Simulation summary

With DFT (r2SCAN), we obtain for Ni2Ir [Cm, No. 8] a ρλ product along the least favorable axis of 13.4 ×10⁻¹⁶ Ω m² and a spin polarization of the current of 41 %.
With DFT (r2SCAN), we obtain for Y3Ir2 [R-3, No. 148] a ρλ product along the least favorable axis of 47.0 ×10⁻¹⁶ Ω m².
With DFT (r2SCAN), we obtain for Ca3Zn2In4 [C2/m, No. 12] a ρλ product along the least favorable axis of 42.4 ×10⁻¹⁶ Ω m².
Calculations on NbRh3Ga2 [P4/mmm, No. 123] with DFT (r2SCAN) yield a ρλ product along the least favorable axis of 16.2 ×10⁻¹⁶ Ω m².
Calculations on BaCa3Zn4 [P4/mmm, No. 123] with DFT (r2SCAN) yield a ρλ product along the least favorable axis of 15.7 ×10⁻¹⁶ Ω m².
Calculations on Ho2Co12P7 [P-6] with DFT (r2SCAN) yield a ρλ product along the least favorable axis of 65.5 ×10⁻¹⁶ Ω m² and a spin polarization of the current of 39 %.
With DFT (r2SCAN), we obtain for Zr4Bi2Sb [I-42d, No. 122] a ρλ product along the least favorable axis of 33.6 ×10⁻¹⁶ Ω m².
With DFT (r2SCAN), we obtain for YNiGaAl3 [Cmcm] a ρλ product along the least favorable axis of 33.1 ×10⁻¹⁶ Ω m².
Calculations on Ca2Ag3Al [P6_3/mmc, No. 194] with DFT (r2SCAN) yield a ρλ product along the least favorable axis of 26.7 ×10⁻¹⁶ Ω m².
Calculations on Sr2PdSb3 [Pmm2, No. 25] with r2SCAN+rVV10 yield a ρλ product along the least favorable axis of 38.3 ×10⁻¹⁶ Ω m².
Calculations on ErFe4Al8 [I4/mmm, No. 139] with DFT (r2SCAN) yield a ρλ product along the least favorable axis of 26.4 ×10⁻¹⁶ Ω m² and a spin polarization of the current of 16 %.
With DFT (r2SCAN), we obtain for CaNi2P2 [I4/mmm, No. 139] a ρλ product along the least favorable axis of 13.7 ×10⁻¹⁶ Ω m².